First-principles data

Formula, Space group, Case, Method, Remark, Result
ordered Ta0.5Nb0.5N, No. 44, -, vdW-DF2, -, hole mass (harmonic mean over directions) 0.182 m_e
CdZnSeTe, Pmm2, -, DFT-PBEsol, -, hole mass (harmonic mean over directions) 0.147 m_e; shear modulus (Hill average) 19.40 GPa; Young's modulus (Hill average) 51.74 GPa; Poisson's ratio (Hill average) 0.333; longitudinal speed of sound in a polycrystal 3.678 km/s
ScHI2, No. 160, -, r2SCAN+D3(BJ), -, hole mass (harmonic mean over directions) 1.172 m_e; shear modulus (Hill average) 16.32 GPa; Young's modulus (Hill average) 41.20 GPa; elastic constant C11 91.13 GPa; elastic constant C12 31.84 GPa
CaGeCl4, No. 12, -, DFT (LDA), -, hole mass (harmonic mean over directions) 1.139 m_e
Sn2Mg3S4Se, No. 160, -, DFT-r2SCAN, -, hole mass (harmonic mean over directions) 2.082 m_e
GaBr2I, C2/m, at 6 GPa, DFT-r2SCAN, -, hole mass (harmonic mean over directions) 1.048 m_e
C20H13Br2P, No. 2, -, optB86b-vdW, doubtful, hole mass (harmonic mean over directions) 6.108 m_e
C22H14N2O2S, C2/c, -0.8% biaxial strain in the (100) plane, r2SCAN+D4, doubtful, hole mass (harmonic mean over directions) 7.767 m_e
Li2NbVSe4, No. 187, -, DFT (LDA), -, hole mass (harmonic mean over directions) 0.976 m_e
C18H10S4, P-1, -, rVV10, doubtful, hole mass (harmonic mean over directions) 1.590 m_e
Y4Ti3O12, No. 148, -, LAK, -, hole mass (harmonic mean over directions) 1.101 m_e
KRbSn2O3, R-3m, -, DFT-PBEsol, -, hole mass (harmonic mean over directions) 0.180 m_e; median energy of the optical transitions 4.150 eV